Calculated properties

According to CCSD(T)//ωB97X-D3(BJ), the F-loss channel forming Rh(CO)₃⁻ in DEA to gaseous RhF(CO)₃ (remark: not checked against measurements) has a thermodynamic threshold energy at 0 K of 1.98 eV. According to LAK on r²SCAN geometries, an O atom (bonded to 2 In and 2 Zn; to 3 In and 1 Zn without the defect; 3.35 Å from the defect) at an O vacancy holding one H (charge +1; as H on metal; the missing O was bonded to 3 In and 1 Zn; nearest metals Zn at 1.6 Å, In at 2.1 Å, In at 2.6 Å, Zn at 3.0 Å and In at 3.0 Å) in amorphous 5:1:3 indium-gallium-zinc oxide (remark: such values missed their lab check; a learned potential made the glass) has a C_Q(¹⁷O) of 4.34 MHz. At the PBE0-D3(BJ)//ωB97X-D3(BJ) level, the dissociative attachment process e + Si₂H₅Cl → H⁻ + SiH₂ClSiH₂ in the gas phase (parent molecule: chlorodisilane) (remark: not checked against measurements) shows a thermodynamic threshold energy at 0 K of 2.98 eV. According to rev-vdW-DF2, Al(C2H5)2Cp adsorbed on Al/Rh-terminated RhAl(110) (remark: this method missed its lab check on binding energies) has a ΔG of adsorption at 200 °C and a pressure of 10 Pa, harmonic adsorbate model of -0.97 eV, a ΔG of adsorption at 300 °C and a pressure of 10 Pa, harmonic adsorbate model of -0.63 eV and a ΔG of adsorption at 400 °C and a pressure of 10 Pa, harmonic adsorbate model of -0.29 eV.